Computed values

1. bare Ru(0001) versus methylated amorphous SiO2 (a model of SiOCH), with 2.8 Si-CH3 and 1.4 OH per nm², initial uptake of bis(ethylcyclopentadienyl)ruthenium after the inhibitor butylphosphonic acid (100 Pa; a layer with a one-molecule gap in each cell wherever it stays, which leaves SiOCH with none), precursor at 10 Pa: transition-state theory on r2SCAN+rVV10 (no better than guessing on published processes) (remark: this method missed its lab check on sticking probabilities; first steps on ideal surfaces, not a film's selectivity; one patch of a glass that a learned potential made; the limits are for a further step that takes 1 s or no time; the slab may have a lower form; this approach missed its lab check on selectivity; uptake on Ru(0001) is rough; uptake on SiOCH may be too high) lower estimate of log10 of the relative uptake rate, Ru(0001) vs. SiOCH, at T = 150 °C -0.8, maximum log10 ratio of uptake rates, Ru(0001) over SiOCH, at 150 °C (upper bound) 3.1
2. amorphous phase of In-Ga-Zn-O with 2:1:1 cation stoichiometry, O atom (bonded to 1 In, 1 Ga and 2 Zn; 3.03 Å from the defect) at an O vacancy holding one H (charge -1; as H on metal; the missing O was bonded to 3 In and 1 Zn; nearest metals Zn at 1.8 Å, In at 2.2 Å, In at 2.7 Å, In at 2.8 Å and In at 3.4 Å): r²SCAN (remark: such values missed their lab check; a learned potential made the glass; it may ionize in a larger cell; metals trap two of the electrons, and in HSE06 such forms are almost never as stable as charge +1) ¹⁷O quadrupolar coupling constant C_Q 2.53 MHz, quadrupolar asymmetry 0.43